Computed values

With r2SCAN+U+rVV10 shifted to the HSE06 gap, we obtain for Rb2NiMnCl6 (R-3m) a n(0) of 1.79, an ε$_{∞}$ of 3.20, a RI at 589 nm of 1.83, a double refraction at long wavelengths of 0.013, a birefringence value (Δn) at λ = 589 nm of 0.014 and an Abbe no. of 23.